According to binary-encounter-Bethe (BEB) theory on G0W0 levels//ωB97X-D3(BJ), gaseous InMe2(acac) (name: (acetylacetonato)dimethylindium) (remark: this method missed its lab check) has a peak electron-impact total ionization cross section (TICS) of 26.8 Å².
At the DFT-HSE06 level, lanthanum replacing hafnium next to nitrogen replacing oxygen (La_Hf–N_O) in hafnon (HfSiO₄) (ground-state configuration in each charge state) (remark: the pair may not be bound; not checked against measurements) shows a relaxation volume for q = -2, EF at the VBM of 21.8 Å^3, a relaxation volume in charge state -2 with the Fermi level at the conduction band minimum of 13.9 Å^3, a strain derivative of the defect formation energy, dE_f/dε, for biaxial tension in the (001) plane, q = -2, EF at the VBM of -391 meV/%, a strain derivative of the defect formation energy for uniaxial stress along [100] (tensile strain positive), charge state -2, EF at the VBM, minimum over defect orientations of -191 meV/% and a formation energy change per unit tensile strain under [100] uniaxial stress, highest value over orientations, q = -2, EF at the valence band maximum of -181 meV/%.
According to DFT-HSE06, indium replacing hafnium next to the lithium interstitial (In_Hf–Liᵢ) in monoclinic HfO₂ (space group P2₁/c) (charge +1, spin 1/2, about C1 symmetry, nucleus: Hf with 7 O at 2.07 to 2.19 Å, 2.16 Å from the atom with the most spin) (remark: the isotropic part lacks core polarization) has an isotropic hyperfine coupling constant of ¹⁷⁷Hf of -20.7 MHz and a ¹⁷⁷Hf anisotropic hyperfine parameter b (A∥ = a + 2b) of -0.77 MHz.
At the RPBE//rev-vdW-DF2 level, the loss of one H atom from adsorbed NH₃ to the Mo(321) surface, leaving NH₂* and H*, at a C₆H₆ precoverage of 1.2 per nm² (slab area 1.67 × 10⁻¹⁴ cm² per cell) shows an activation energy (Ea) relative to the adsorbed reactant state of 0.66 eV and an activation energy of the reverse reaction from the separately adsorbed products of 2.01 eV.
According to HSE06 ΔSCF on r²SCAN+rVV10 geometries, an N atom (in C11H24N3Zr; bonded to 2 C and Zr; N-C 1.44 to 1.45 Å, N-Zr 2.04 Å) of reacted ZrCp(NMe2)3 (turned into C11H24N3Zr (with H from the slab, on O)) on OH-terminated amorphous SiO₂ (4.1 OH nm⁻²) (surface coverage 0.69 nm⁻²) (remark: not checked against measurements; one small patch, and a learned potential made the glass; the surface is metastable, as it has a lower form; other products may be lower) has a ΔBE N 1s vs. isolated ZrCp(NMe2)3 molecule (N bonded to 2 C and Zr, 3-atom average) of 0.16 eV.
According to ωB97X-D3(BJ), the reactant complex of the gas-phase ligand exchange Al(CH3CH(CH3)O)(CH3)2 + SiCl(CH3)3 → Al(CH3CH(CH3)O)(CH3)Cl + Si(CH3)4 (spin multiplicity 1) has a molar entropy at 298 K and 1 bar referenced to the isolated reactants of -182.5 J/(mol K) and a Hirshfeld charge of the first reactant fragment of -0.23 e.
According to DFT-HSE06, zirconium replacing lead (Zr_Pb) in galena (PbS) (remark: a further charge may be stable; this method missed its lab check) has a highest thermodynamically stable charge state of 2 e and a lowest stable defect charge state of 0.00 e.
According to DFT-r2SCAN, an O atom (bonded to 2 In and 1 Zn; 1.74 Å from the defect) at interstitial H (charge +1; as a hydroxyl; nearest metals Zn at 2.3 Å, In at 2.6 Å, In at 2.7 Å, In at 2.8 Å and In at 3.0 Å) in amorphous In-Zn-O with In:Zn = 2:1 (remark: such values missed their lab check; a learned potential made the glass) has a ¹⁷O C_Q of 4.45 MHz and a quadrupolar asymmetry parameter ηQ of 0.19.